DFT results

Q: What does r2SCAN on r2SCAN+rVV10 geometries give for a Ru atom (bonded to 10 C) of intact adsorbed (benzene)(1,3-cyclohexadiene)ruthenium on Ru(0001) with a quarter monolayer of atomic oxygen adsorbed at hcp hollows in a (2×2) arrangement (θ = 0.99 nm⁻²)?
A: The ground-state Bader charge of Ru is 0.63 e, the q_Bader(Ru) with the core hole (hole charge included) is 0.31 e and the extra electrons in the adsorbate's Bader volumes with the core hole relative to the ground state (overestimate of charge transfer) is 0.53.

Task: estimate the r2SCAN on r2SCAN+rVV10 geometries result for a surface Ru atom (bonded to 6 Al and 4 Ru, and to C and S of the adsorbate; 0.2 Å above the adsorbate-free surface's top heavy atom) beside reacted thiophene (rearranged) on pristine RuAl (110) facet (θ = 1.00 nm⁻²) (remark: other products may be lower).
Answer: ground-state Bader charge of Ru -0.92 e and q_Bader(Ru) with the core hole (hole charge included) -0.93 e